First-principles data

With optB86b-vdW, we obtain for LiHS·H2O (Cmc21) a calculated excess of a free layer's least direct gap over its band gap of 0.00 eV, a depth of a free layer's highest filled level below the vacuum's of 5.72 eV, a step in the vacuum level across a free layer of 0.00 eV, a calculated excess of a free layer's band gap over the crystal's of 0.02 eV and a net moment of a free layer of 0 μB per nm².
Calculations on CsRbO (R-3m) with vdW-DF3-opt2 yield a calculated excess of a free layer's least direct gap over its band gap of 0.36 eV, a depth of a free layer's highest filled level below the vacuum's of 2.05 eV, a step in the vacuum level across a free layer of 0.35 eV, a calculated excess of a free layer's band gap over the crystal's of -0.55 eV and a net moment of a free layer of 0 μB per nm².